r2SCAN run on rhombohedral LiMgH3 in #161, +2.25% shear, axes [11-20] and [1-100] finished: calculated minimum direct band gap = 4.962 eV
LDA run on Ga3AlAsSb2P in Pm finished: lowest zone-center optical phonon frequency (negative if imaginary) = 50.30 cm-1
SCAN run on tetragonal MgInAlTe4 in #82 finished: calculated minimum direct band gap = 1.902 eV
PBEsol run on tetragonal ScNb2Mn3 in #123 finished: enthalpy of formation = -0.07 eV/atom